First-principles data

GeHfCSn (space group R3m) by LDA -> volume 20.0 Å³/atom